Calculations on the neutral strontium vacancy in tausonite (strontium titanate) (cell size N$_{atoms}$ = 40) with DFT-PBEsol yield a cell spin magnetic moment of 0.024 μ_B and a largest local magnetic moment (spin contribution) of 0.001 μ_B.

With rev-vdW-DF2, we obtain for CrPt$_{3}$Se$_{8}$ (P2/m) an electronic DOS in a window of about ±0.4 eV centered on the Fermi energy of 0.267 states/eV per atom, a degree of spin polarisation around E$_{F}$ of 22.20 % and a largest local magnetic moment (spin contribution) of 2.752 μ_B.

Calculations on the (010) surface of MnCoP (Pnma) (thickness t = 3.4 Å) with DFT-PBEsol yield a work function φ of 4.63 eV.

With LDA+SOC, we obtain for a sheet of Ga2SeS (P63mc) (2 layers) a calculated bandgap energy of 1.61 eV.

With DFT-PBE, we obtain for the (10-10) surface of HfNbC2 (R-3m) (4.6 Å film) (remark: doubtful: it includes the strain energy of another functional's geometry) a γ$_{surf}$ of 3.82 J/m^2.

With DFT-PBE, we obtain for the (001) surface of W$_{4}$GaS$_{8}$ (F$\bar{4}$3m) (thickness t = 4.9 Å) an electronic DOS in a window of about ±0.2 eV centered on the Fermi energy of 0.400 states/eV per atom.

Calculations on the (110) surface of rutile-type tungsten dioxide (thickness t = 14.0 Å) with DFT-PBE (remark: doubtful: it includes the strain energy of another functional's geometry) yield a γ$_{surf}$ of 1.52 J/m^2.

With DFT-HSE06, we obtain for a (10$\bar{1}$0) slab of zirconium nitride (roughly 8 Å in thickness, outermost Zr sites occupied by Ta) a calculated bandgap energy of 0.00 eV.

With WC, we obtain for Na2CO3 (P-1) a calculated largest spacing between adjacent energy levels near the Fermi level of 3.849 eV and a calculated energy gap between occupied and unoccupied states of 3.849 eV.

Calculations on a hafnium dopant on a niobium site (next to 6 C) in Nb$_{2}$W$_{3}$C$_{2}$N$_{3}$ (P3m1) (12.5% Hf doping) with DFT-PBEsol yield an electronic DOS in a window of about ±0.4 eV centered on the Fermi energy of 0.288 states/eV per atom.

Calculations on Hg$_{2}$Zn$_{4}$Se$_{5}$Te (P3m1) with r2SCAN+D3(BJ) (remark: doubtful: it includes the strain energy of another functional's geometry) yield a formation energy per atom of -0.56 eV per atom.

With DFT-PBEsol, we obtain for the (100) surface of orthorhombic ZnSiN2 (Pna21) (13.1 Å film) an ionisation energy of 5.61 eV.